Calculated properties

compound; symmetry; functional; hole mass (harmonic mean over directions) [m_e]
rhombohedral MoLa6O12; R-3; r²SCAN+D3(BJ); 2.774